orthorhombic RhWO4 [Cmmm]
functional: r2SCAN+U
net spin moment: 0.00 μB/atom